DFT results

crystal	space group	method	result
BaNb2O3(AsO4)2	R-3m, rhombohedral	r2SCAN	theoretical density 4.33 g/cm3; energy above the lowest-energy combination of other phases 13 meV per atom; E_coh 5.55 eV per atom
VCr2C2	Cmcm, orthorhombic	r2SCAN	largest site-resolved magnetic moment 1.83 Bohr magnetons; saturation magnetisation μ_0M_s 0.00 T; absolute spin polarisation at the Fermi level 0.00 %; E(lowest non-FM order) − E(FM) -116.9 meV per magnetic atom